First-principles data

According to DFT-r2SCAN, HfSiC2 in Pmc21 (remark: doubtful) has a formation enthalpy of -0.31 eV atom⁻¹.